[TM] Pb2TaO4 in I4/mmm: DOS within ~0.2 eV of E_F = 0.386 states/eV per atom
[DFT (r2SCAN)] Ag7Ge (silver germanide) in Fm-3m: lattice constant a = 8.214 Å, theoretical density = 9.919 g/cm3, mean NN distance = 2.904 Å, minimum distance from Ge to its nearest neighbors = 2.904 Å, longest center-to-vertex distance in the Ge coordination polyhedron = 2.904 Å
[hybrid DFT (HSE06)] W3MoO12 in I4mm (remark: doubtful): effective mass of electrons = 0.27 m_e
[DFT (r2SCAN)] AgCuCoSn in Pmmm: volume per atom = 15 Å3/atom
[B1WC] C36H30N4 in P-1: computed band gap = 1.3 eV
[DFT (r2SCAN)] ZrW2TiC4 in C2/m, +2.4% biaxial strain in the (001) plane: DOS within ~0.2 eV of E_F = 0.320 states/eV per atom, strain energy = 23.19 meV/atom, average in-plane stress (tensile positive) = 13.46 GPa
[r2SCAN+rVV10] SnTiMoS6 (tin titanium molybdenum sulfide) in P3m1: DOS within ~0.2 eV of E_F = 0.222 states/eV per atom
[DFT-LDA] Ni3In in Pm-3m, spins ferromagnetic: DOS within ~0.4 eV of E_F = 1.258 states/eV per atom, spin polarization P close to the Fermi level = -22.56 %, maximum local spin moment = 0.217 μB